PET-OMAD-S (machine-learned potential) run on VTaN2 (P-6m2, no. 187), -1% biaxial strain in the (0001) plane finished: lowest q = 0 optical phonon frequency ν_opt (minus sign if imaginary) = 217.1 cm-1
r2SCAN run on Ti2HfPb3S9 (Cmmm, no. 65) finished: formation enthalpy = -1.04 eV per atom
PBE run on AsTe (Fm-3m, no. 225), +1.6% uniaxial strain along [111] finished: E_strained − E_unstrained = 0.384 meV/atom, σ (uniaxial, tension positive) = 0.555 GPa
SCAN run on WO3 (P-421m, no. 113) finished: calculated Eg^dir = 1.520 eV [observed: WO3 (P21/c): smallest direct gap 3.5 eV (direct optical gap, photoelectrochemical)]